Formula & System & Functional & Remark & Result \\
\hline
a-InGaZnO₄ obtained at a quenching rate of 3 K ps⁻¹ & Ga atom (bonded to 5 O; 2.94 Å from the defect) at an O vacancy holding one H (charge +1; as H on metal; the missing O was bonded to 3 In; nearest metals In at 1.9 Å, In at 2.2 Å, In at 2.3 Å, Ga at 2.9 Å and Ga at 3.5 Å) & r²SCAN & such values missed their lab check; a learned potential made the glass & nuclear quadrupole coupling constant C_Q of ⁷¹Ga -9.2 MHz; asymmetry parameter of the nuclear quadrupole interaction 0.77 \\
amorphous oxide with a metal composition of In:Ga:Zn = 1:3:2 & Ga atom (bonded to 4 O; 3.63 Å from the defect) at interstitial H (charge -1; as a hydroxyl; nearest metals Ga at 2.4 Å, Zn at 2.6 Å, In at 3.0 Å, Ga at 3.1 Å and Zn at 3.3 Å) & r²SCAN & such values missed their lab check; a learned potential made the glass; metals trap two of the electrons, and in HSE06 such forms are almost never as stable as charge +1; includes a lasting rearrangement of the glass & nuclear quadrupole coupling constant C_Q of ⁷¹Ga -19.0 MHz; asymmetry parameter of the nuclear quadrupole interaction 0.84 \\
amorphous form of Ga₂O₃ & Ga atom (bonded to 4 O; to 5 O without the defect; 2.25 Å from the defect) at an O vacancy (charge +2; the missing O was bonded to 3 Ga; nearest metals Ga at 2.2 Å, Ga at 2.4 Å, Ga at 2.7 Å, Ga at 3.4 Å and Ga at 3.5 Å) & HSE06 on r2SCAN geometries & such values missed their lab check; a learned potential made the glass & nuclear quadrupole coupling constant C_Q of ⁷¹Ga -23.4 MHz \\
amorphous In-Ga oxide (In:Ga = 1:1) & Ga atom (bonded to 4 O; 3.22 Å from the defect) at an O vacancy (charge 0; the missing O was bonded to 3 In; nearest metals In at 1.8 Å, In at 2.0 Å, In at 2.0 Å, Ga at 3.2 Å and In at 3.6 Å) & LAK on r2SCAN geometries & such values missed their lab check; a learned potential made the glass & nuclear quadrupole coupling constant C_Q of ⁷¹Ga 18.4 MHz \\
amorphous oxide with a metal composition of In:Ga:Zn = 1:2:1 & Ga atom (bonded to 5 O; to 4 O without the defect; 2.95 Å from the defect) at interstitial H (charge -1; as a hydroxyl; nearest metals In at 2.5 Å, In at 2.6 Å, In at 2.6 Å, Ga at 2.9 Å and In at 3.0 Å) & HSE06 on r2SCAN geometries & such values missed their lab check; a learned potential made the glass; it may ionize in a larger cell; metals trap two of the electrons, and in HSE06 such forms are almost never as stable as charge +1; includes a lasting rearrangement of the glass & nuclear quadrupole coupling constant C_Q of ⁷¹Ga 25.4 MHz \\
amorphous In-Ga oxide (In:Ga = 1:5) & Ga atom (with a share of the trapped electrons; neighbours O at 1.84, 1.87 and 1.93 Å; nearest metal Ga at 2.43 Å; 4.58 Å from the defect) at an O vacancy holding one H (charge -1; as H on metal; the missing O was bonded to 3 Ga; nearest metals Ga at 1.9 Å, Ga at 2.0 Å, Ga at 2.6 Å, Ga at 3.2 Å and Ga at 3.4 Å) & HSE06 on r2SCAN geometries & such values missed their lab check; a learned potential made the glass; metals trap two of the electrons, and in HSE06 such forms are almost never as stable as charge +1 & nuclear quadrupole coupling constant C_Q of ⁷¹Ga 21.6 MHz; asymmetry parameter of the nuclear quadrupole interaction 0.62 \\
amorphous ternary oxide containing indium and gallium in a mole ratio of 3 to 1 & Ga atom (bonded to 4 O at 1.83 to 1.87 Å), defect-free, melt-quenched sample 1 & HSE06 on r2SCAN geometries & such values missed their lab check; a learned potential made the glass & nuclear quadrupole coupling constant C_Q of ⁷¹Ga 24.7 MHz \\
amorphous ternary oxide containing gallium and zinc in a mole ratio of 5 to 1 & Ga atom (bonded to 4 O at 1.80 to 1.98 Å), defect-free, melt-quenched sample 2 & LAK on r2SCAN geometries & such values missed their lab check; a learned potential made the glass; the sign means little, as η is near 1 & nuclear quadrupole coupling constant C_Q of ⁷¹Ga 24.9 MHz \\